First-principles data

We ran r2SCAN+rVV10 on PtTl2As4Se8 [No. 2] and found that its incompressibility is 24 GPa. When PtCaLiSb [No. 216] is calculated with r2SCAN+rVV10, the magnetic moment is 0.0 Bohr magnetons per atom.